Ag3Cu3Sn2 (Pm, #6), -1.5% biaxial strain in the (001) plane | PBEsol | volume per atom 15.9 Å3/atom
fcc Fe (Fm-3m) | PW91 (remark: not the ground state) | net magnetization 1.03 μB/atom [experiment: Fe (fcc, Fm-3m): saturation moment per atom = 2.5 μB (film, metastable fcc, epitaxial, high-spin, lattice constant 3.65 A)]